First-principles data

A freestanding sheet of AsMnSe4 was studied in GGA-PBEsol, where its a equals 3.496 angstrom, its b-axis lattice constant equals 6.233 angstrom and its height difference Δz between the highest and lowest atoms equals 2.920 angstrom.